Computed values

At the PBEsol on rescaled r2SCAN geometries level, fluorine trapped by the oxygen vacancy in O2 Ru1 in #136 (F coordinated by 3 Ru and 1 O) (remark: not checked against measurements; run without spin, though r2SCAN would give the crystal moments) shows a binding energy E_b between the vacancy and the F interstitial (zero-point vibrations omitted, positive if binding is favourable) of 5.94 eV and an energy released when the vacancy captures an interstitial F atom (positive if exothermic, with r²SCAN zero-point correction) of 5.94 eV.
At the r2SCAN level, fluorine trapped by the silicon vacancy in Ni1 Si2 in #225 (F coordinated by 1 Si and 1 Ni) (remark: not checked against measurements) shows a binding energy E_b between the vacancy and the F interstitial (zero-point vibrations omitted, positive if binding is favourable) of 1.20 eV and a vacancy trapping energy of interstitial fluorine with zero-point correction (positive when trapping is favorable) of 1.18 eV.
At the r2SCAN+rVV10 on rescaled r2SCAN geometries level, fluorine trapped by the carbon vacancy in C1 Ti1 in #225 (F in 6-fold Ti coordination) (remark: not checked against measurements) shows a binding energy E_b between the vacancy and the F interstitial (zero-point vibrations omitted, positive if binding is favourable) of 3.86 eV and an energy released when the vacancy captures an interstitial F atom (positive if exothermic, with r²SCAN zero-point correction) of 3.86 eV.